{"compound": "OH-terminated α-cristobalite SiO₂(101) with 4.9 single Si-OH groups per nm²", "system": "band of the antisymmetric Si-O stretch of O bonded to two Si (one mode per cell) at the reacting site before the step O-SiMe3* + [AlMe2(OiPr)]2 → O-Al2Me3(OiPr)2* + SiMe4 (earlier: SiMe3(NMe2) binds at O-H and loses NMe2 as HNMe2), 1.6 nm² surface cell", "method": "rev-vdW-DF2", "remark": "such values missed their lab check in r2SCAN+rVV10", "harmonic vibrational frequency [1/cm]": 1042}